crystal	space group	theory	calculated band gap [eV]
orthorhombic Hf$_{2}$ZrTaO$_{8}$	Amm2, orthorhombic	GGA-PBE	0.00
rhombohedral Rb$_{2}$SBr$_{3}$I$_{3}$	R3m, rhombohedral	GGA-PBEsol	0.60